- FeCuSbAsO6 [R3]: r2SCAN net magnetic moment μ 0.30 μB/atom
- Pb3SnSe2Te2 [Cm], (0 1 0) surface, 11.0 Å thin film: LDA ionization potential 4.78 eV
- LiBaSr3B3N6 [R-3m]: HSE06 hole effective mass (harmonic mean over directions) 0.759 m0
- CdGeTeO6 [P312], F substituting for O, 1 in 18: r2SCAN substitution energy 0.20 eV
- In2Ga2BAs5 [Cm], (0 1 0) surface, 7.9 Å thin film: HSEsol theoretical VBM–CBM gap 1.46 eV
- LaSnO [P4/nmm]: PBEsol theoretical VBM–CBM gap 0.00 eV
- TiTa2Nb3Ru6 [I4mm], neutral tantalum-site vacancy (V_Ta) (next to 1 Nb, 8 Ru, 4 Ta and 1 Ti), supercell size: 24 atoms: PBEsol (remark: doubtful: the average over energy may be far from the value at the Fermi level itself, and can even change the other way) density of states N(E) averaged over approximately EF ± 0.4 eV 0.717 states/eV per atom
- ZrHgS2 [R-3m]: HSE06 enthalpy of formation -1.28 eV atom⁻¹
- UNi2Si2 [Fmmm], silicon-site gallium (Ga_Si), 1 of 12 replaced: MACE-MPA-0 (machine-learned potential) substitution energy 0.92 eV
- ScAgAl [P-62c]: AM05 (remark: doubtful: it includes the strain energy of another functional's geometry) enthalpy of formation -0.38 eV atom⁻¹
- strontium orthosilicate (Sr2SiO4) [Fddd], (0 1 0) surface, 12.7 Å thin film: PBEsol γ_surf 1.13 J/m²
- ScZrIn [P6_3/mmc], (10-10) surface, 17.3 Å thin film: r2SCAN theoretical VBM–CBM gap 0.00 eV